Calculated properties

Crystal & Symmetry & Functional & Remark & Result \\
\hline
CaBaN12 & Pm & r²SCAN+SOC & doubtful: the cell and its end members may not have kept one structure & E_mix (ref. BaN6 and CaN6, both P21/m) 21.20 meV per atom \\
NdCd3 & Fm-3m & MACE-MPA-0 (machine-learned potential) & not the ground state & volume per atom 24.4 A^3/atom \\